| formula | functional | remark | thermodynamic threshold (T = 0 K) [eV] |
|---|---|---|---|
| the gas-phase dissociative ionization e⁻ + PH2(SH) → PH(SH) + H⁺ + 2 e⁻ | PBE0-D3(BJ)//ωB97X-D3(BJ) | not checked against measurements | 16.68 |